First-principles data

Crystal, Space group, System, Theory, Remark, Result
La2H5, I41/amd, "neutral H interstitial, 28-atom cell", HSE, -, density of states within about 0.4 eV of the Fermi level 0.118 states/eV per atom
AgCuSnTe3, "P21/m, #11", "Te_Sn^{×} center, 24-atom cell", HSE, -, density of states within about 0.4 eV of the Fermi level 0.416 states/eV per atom
LaAg4In8, "C2/m, #12", -, GGA-PBEsol, -, density of states within about 0.4 eV of the Fermi level 0.372 states/eV per atom; shear modulus (Hill average) 20.55 GPa; Young's modulus (Hill average) 56.08 GPa; Poisson's ratio (Hill average) 0.365
Sc2CoSi2, "C2/m, #12", "Bi_Si center (next to 1 Co, 7 Sc and 1 Si), 25% Bi", mBEEF, -, density of states within about 0.4 eV of the Fermi level 0.598 states/eV per atom
AlB2-type tantalum diboride, -, "Ca_Ta center, 1 in 24", r²SCAN, -, density of states within about 0.4 eV of the Fermi level 0.282 states/eV per atom
Mg4FeRh5, "P4/mmm, #123", -, GGA-PBEsol, -, density of states within about 0.4 eV of the Fermi level 0.706 states/eV per atom; spin polarisation near the Fermi level 5.53 %; largest spin moment on one atom 3.216 μB
HfTi2Cu3Ga3, "Amm2, #38", -, r²SCAN, -, density of states within about 0.4 eV of the Fermi level 0.470 states/eV per atom; energy of mixing from HfCuGa and TiCuGa in the P-62m structure 4.269 meV/atom
YAuSi, "Pnma, #62", "H_i^{×} center, 24-atom cell", HSE12s, -, density of states within about 0.4 eV of the Fermi level 0.289 states/eV per atom
Ca2ZrPt3Ge4, "P-4m2, #115", "V_Pt^{×} center (8-fold site), 30-atom cell", HSE, -, density of states within about 0.4 eV of the Fermi level 0.376 states/eV per atom
AlGa, "R-3m, #166", "H_i^{×} center, under -1.5% of biaxial strain in the (0001) plane ({111} on the underlying cubic axes), 32-atom cell", HISS, -, density of states within about 0.4 eV of the Fermi level 0.329 states/eV per atom
NiSn2, "Fm-3m, #225", -, OFR2, doubtful, density of states within about 0.4 eV of the Fermi level 0.364 states/eV per atom
Mg2AuIn, "P4/mmm, #123", "B_i^{×} center, 32-atom cell", HSE, -, density of states within about 0.4 eV of the Fermi level 0.295 states/eV per atom